Computed values

An I atom (bonded to C) of gaseous iodomethane (CH3I) (isolated molecule) was studied in r2SCAN+rVV10, where its I–C bond length equals 2.14 angstrom.
Within rev-vdW-DF2, Al(hfac) adsorbed on Rh(211) (hfac: hexafluoroacetylacetonate) is found to have a sum of net atomic Bader charges over the adsorbate of 0.51 e, a ΔΦ (after minus before adsorption) at one adsorbate per 1.78 nm² of 0.27 eV and a highest-frequency harmonic mode of the adsorbate of 3096 cm⁻¹.
SiHCH3* → CH3* + SiH* on Mo(110) was studied in harmonic transition-state theory on r2SCAN+rVV10//rev-vdW-DF2 (remark: the same calculation in rev-vdW-DF2 missed its lab check on barriers), where its log10 of the forward rate coefficient in s⁻¹ at 200 °C equals 0.5, its log10 of the forward rate coefficient in s⁻¹ at 300 °C equals 2.6, its log10 of the forward rate coefficient in s⁻¹ at 400 °C equals 4.0 and its log10 of the backward rate constant in site⁻¹ s⁻¹ at 300 °C and unit coverages equals 2.4.
Tc on Ga's site in InGaZnO4 (space group P2/m) (with its cations ordered, net spin 3 μB at charge +1 and 4 μB at charge 0) was studied in r²SCAN (remark: one charge would lose its carrier to a band; such values missed their lab check), where its reorganisation energy λ for q = +1, starting at the q = 0 equilibrium geometry equals 1.20 eV, its Huang–Rhys factor on the q = +1 potential energy surface, starting from the q = 0 structure equals 31, its 1D effective phonon energy ħΩ, charge +1, +1/0 CCD equals 35 meV, its 1D effective phonon energy ħΩ, charge 0, +1/0 CCD equals 29 meV and its FWHM at 0 K of the luminescence from hole capture by a centre of charge 0 equals 0.48 eV.